Compound, Space group, Functional, Mass per unit volume [g/cc], Signed distance to the hull of all other phases (positive above) [meV/atom], Cohesive energy of the solid [eV atom⁻¹]
NaBaBi, F-43m, r²SCAN+rVV10, 4.80, 100, 2.84